Within HSE06, AgHg2BSe4 (I-4, #82) (remark: doubtful: it includes the strain energy of another functional's geometry) is found to have a formation energy of -0.2 eV/atom.